According to the RPA on formation and cohesion (on PBEsol's orbitals), half-Heusler ScAuSn [F-43m] has an E_coh (RPA) of 4.13 eV per atom.
At the the RPA on formation and cohesion (on PBEsol's orbitals) level, RhAsO₄ [I4₁md, no. 109] shows an E_coh (RPA) of 4.04 eV per atom.
At the the RPA on formation and cohesion (on PBEsol's orbitals) level, lithium calcium germanate [I4̄2m, no. 121] shows an E_coh (RPA) of 4.68 eV per atom and a ΔEf^RPA of -2.47 eV per atom.
At the the RPA on formation and cohesion (on PBEsol's orbitals) level, Pd₂AgSn [Fm3̄m, no. 225] shows an E_coh (RPA) of 3.67 eV per atom.
According to the RPA on formation and cohesion (on PBEsol's orbitals), Li2Au2Si [C2/m] has an E_coh (RPA) of 3.12 eV per atom and a ΔEf^RPA of -0.38 eV per atom.
According to the RPA on formation and cohesion (on PBEsol's orbitals), TiRuP [P6̄2m, no. 189] has an E_coh (RPA) of 5.77 eV per atom.